{"formula": "indium gallium zinc oxide (InGaZnO4)", "sg": "P2/m", "case": "W substituting for In next to Mg substituting for Zn (W_In–Mg_Zn), Ga and Zn ordered in rows, charge +1, spin 1, on the In site with 6 O at a mean 2.19 Å, about C1 symmetry", "xc": "HSE", "remark": "sensitive to the k-mesh", "total spin-up minus spin-down population of the Ga atoms [electrons]": 0.01, "total spin-up minus spin-down population of the In atoms [electrons]": 0.07, "total spin-up minus spin-down population of the Mg atoms [electrons]": 0.00, "total spin-up minus spin-down population of the O atoms [electrons]": 0.38, "total spin-up minus spin-down population of the W atoms [electrons]": 1.54, "total spin-up minus spin-down population of the Zn atoms [electrons]": 0.01}
{"formula": "(111)-oriented bixbyite Y2O3 hydroxylated to 3.1 bridging OH per nm² and then covered with 4.1 adsorbed HCl per nm²", "case": "reaction HCl(g) → HCl(surface, split or whole), 1.94 nm² cell", "xc": "RPBE//r2SCAN+rVV10", "remark": "not checked against measurements; a rebuilt layer, which a real surface needn't reach", "mean energy change of the reaction on going from zero to this coverage [eV]": -1.36, "coverage-averaged reaction energy, 3.1 nm⁻² → this coverage [eV]": -0.83}
{"formula": "amorphous In-Ga-Zn-O (In:Ga:Zn = 3:2:1)", "case": "Ga atom (bonded to 5 O; 3.37 Å from the defect) at interstitial H (charge -1; as H on metal; nearest metals In at 1.8 Å, In at 2.2 Å, Zn at 2.8 Å, In at 3.2 Å and Ga at 3.4 Å)", "xc": "r²SCAN", "remark": "such values missed their lab check; a learned potential made the glass; usually not the lowest form at this charge", "⁷¹Ga quadrupolar coupling constant C_Q [MHz]": 22.9, "EFG asymmetry parameter η": 0.79}
{"formula": "surface-fluorinated (-111)-oriented monoclinic HfO2 (fluorine areal density 18.3 nm⁻²)", "case": "F atom (in a molecule with no bond to the surface; bonded to Cl; F-Cl 1.63 Å) of intact adsorbed ClF3, coverage 0.76 per nm²", "xc": "PBEsol ΔSCF on r2SCAN+rVV10 geometries", "remark": "not checked against measurements; the surface is metastable, as it has a lower form; partly dissociated, with a bond stretched by over 18%; a bond of the surface opens; less sure, as electrons probably drifted into a level that the hole pulls down", "F 1s core-level shift relative to F bonded to Cl in gas-phase ClF3 (heavy-atom neighbor at 1.71 Å) [eV]": 1.28}
{"formula": "bare Ru(0001)", "case": "ordered monolayer of the sulfonic acid C10H5F17O3S (R-SO3H → RSO3* + ½ H2, R = 1H,1H,2H,2H-perfluorodecyl), 3.17 molecules per nm², 2 per cell", "xc": "optB88-vdW on rev-vdW-DF2 geometries", "remark": "not checked against measurements; noisy by about 0.05 eV", "φ (uncoated substrate) [eV]": 5.32}
{"formula": "an As vacancy with added H near the interface of Al2O3 on In-terminated InAs(001)", "case": "2.0 Å into the InAs from interface 1, the upper cation-terminated (001) face of InAs against Al2O3", "xc": "HSE", "remark": "one site in one model; one charge is only metastable; includes a wider rearrangement of the stack; its depth differs with its charge; this method missed its lab check", "defect transition level (+2/+1) above E_V of InAs [eV]": 0.80, "defect transition level (0/-1) above E_V of InAs [eV]": 1.21}
{"formula": "Ge(100)-(2×1), with one SH and one H on each dimer, and every SH on the same side of the row", "case": "band of the antisymmetric C-H stretch of CH3 bonded to Si (6 modes per cell) at the reacting site after the step S-H* + SiMe3(NMe2) → S-SiMe3* + HNMe2, 1.3 nm² cell", "xc": "r2SCAN+rVV10", "remark": "the product may have lower forms", "ω_harm (lowest mode of the band) [cm^-1]": 3093, "harmonic wavenumber of the highest mode in the band [cm^-1]": 3115}
{"formula": "reaction of the HF2⁻ anion with SiF3–OSiH3 (model compound for SiO2) that cleaves the Si–O linkage in water", "case": "4 further explicit waters, etchant at 1 mol/L, a second alternative to the lowest path found, associative path", "xc": "PBE0-D3(BJ)/SMD//B3LYP-D4", "remark": "this method missed its lab check; rough, as a constrained structure stands in for a saddle", "Gibbs free energy barrier at 25 °C (largest rise from the reactants or any preceding minimum) [kJ/mol]": 36.4}
{"formula": "clean Rh(111)", "case": "band of the C-C stretch of CH bonded to two C and Rh (mixed with the bend of CH bonded to two C and Rh; the higher in wavenumber of 2 such; 2 modes per cell) at the reacting site before the step C5H5* + H* → CpH (earlier: CpH dissociates at a bond to H), 1.0 nm² cell", "xc": "GGA-PBEsol", "remark": "such values missed their lab check in r2SCAN+rVV10", "intensity-weighted band center in the harmonic approximation [cm^-1]": 1273}
{"formula": "interfacial N dangling bond backed by three Ga, with F added, in Si3N4 on the polar faces of GaN", "case": "1.1 Å into the GaN from interface 2, the N face, (000-1), of GaN against Si3N4", "xc": "TASK", "remark": "one site in one model; shallow levels aren't counted; a lower structure may be missing; the passivant doesn't stay bonded at the defect; the defect moves or rebonds away from this site", "most stable defect charge state with the Fermi energy at the valence-band maximum of GaN [e]": 0.00, "stable charge state for the Fermi level at the GaN conduction band minimum [e]": -2}
{"formula": "CH3C(CH3)CH3 adsorbed on Si-terminated tetragonal WSi2(112) precovered with 14.5 Si per nm²", "case": "1.24 nm² cell", "xc": "r2SCAN+rVV10//rev-vdW-DF2", "remark": "the same calculation in rev-vdW-DF2 missed its lab check on clean surfaces; the surface itself rearranges; the layer rearranges into a lower form than its reference; an adsorbed state may be short-lived; the search may have missed a lower arrangement of the layer", "formation energy relative to CH4(g) and H2(g) [eV]": 1.25, "adsorption energy relative to that on the clean surface (positive = destabilized) [eV]": -0.17}
{"formula": "isolated Ti adatom on monolayer MoS2 under 3% biaxial tensile strain", "xc": "GGA-PBEsol", "remark": "the same calculation in r2SCAN+rVV10 missed its lab check on barriers; assumes that the spin changes freely along the path; functionals disagree on its spin", "hopping diffusion barrier E_hop along the lowest-barrier direction [eV]": 0.892}
{"formula": "magnesium-doped Hf0.25Zr0.75O2 in the polar Pca2_1 phase, Mg on 3.12% of cation sites with compensating V_O on 1.56% of O sites", "case": "stress-free, one quasi-random Zr24Hf7MgO63 cell, single domain, axis 1 the long one and 3 along the polarization as counted from fluorite", "xc": "HSE", "remark": "not checked against measurements", "piezoelectric stress constant e33 [C/m2]": -1.23, "piezoelectric stress constant e31 [C/m2]": -1.83, "piezoelectric stress constant e32 [C/m2]": -1.64, "piezoelectric stress constant e15 [C/m2]": -0.31, "piezoelectric stress constant e24 [C/m2]": 0.59}
{"formula": "gas-phase abstraction Mo(PhMe)2 + OH → Mo(cyclo[C(CH2)CHCHCHCHCH])(PhMe) + H2O", "xc": "ωB97X-D3(BJ)", "reaction entropy change ΔS at 298 K and a pressure of 1 bar [J/(mol K)]": 24.0, "zero-point energy correction to the reaction enthalpy [kJ/mol]": 0.6}
{"formula": "α-cristobalite SiO2(101) with 4.9 single silanols per nm²", "case": "band of the O-H stretch of OH bonded to Y (one mode per cell) at the reacting site before the step Y-O-H* + HfCl4 → Y-O-HfCl3* + HCl (earlier: YCp3 binds at O-H and loses Cp as CpH, then H2O replaces the grafted group's Cp with OH, releasing CpH (twice)), 1.6 nm² cell", "xc": "GGA-PBEsol", "remark": "such values missed their lab check in r2SCAN+rVV10; one OH had gained or lost an atom beforehand, which the equation doesn't show", "harmonic frequency [cm^-1]": 3822}
{"formula": "polar Pca2₁ phase of HfO2 with 3.12 cat.% La and H on 1.56% of anion sites", "case": "stress-free, one quasi-random Hf31LaO63H cell", "xc": "HSE06 on r2SCAN+rVV10 geometries", "remark": "not checked against measurements", "calculated electronic band gap (counting any defect levels) [eV]": 5.87}